Q: What does r²SCAN+rVV10 give for Mn2 Nb1 S6 (C2/m, #12)?
A: The sliding barrier ΔE_slide is 1.46 meV Å⁻².